Simulation summary

| Formula | System | Method | Remark | Conduction band minimum below the vacuum level [eV] |
|---|---|---|---|---|
| BiSbSe3 | sheet, +2% uniaxial strain along the shortest lattice vector | DFT (PBE) | - | 5.2 |
| ZrSSe | sheet | revTPSS | - | 5.2 |
| Sb4S3Se3 | sheet | DFT (PBE) | - | 5.1 |
| HfZrO4 | sheet, +2% uniaxial strain in its plane, at right angles to a shortest lattice vector | DFT (PBE) | - | 3.3 |
| WMoO6 | sheet, in-plane ε_xx = ε_yy = +0.75% | DFT (PBE) | doubtful | 6.7 |
| BiSbS3 | sheet | HSE06@PBE | - | 5.0 |
| Ga4TeSeS2 | sheet | r²SCAN+D3(BJ) | doubtful | 3.6 |
| ZrSnS2Se2 | sheet | hybrid DFT (HSE06) | - | 6.2 |
| WMoS4 | sheet | PBE0@PBE | - | 3.3 |
| cadmium sulfide (CdS) | sheet | HSE06@PBE | - | 4.1 |
| Ge2SSe | sheet, +2% in-plane uniaxial strain perpendicular to the shortest lattice vector, other dimensions fixed | DFT (LDA) | - | 3.6 |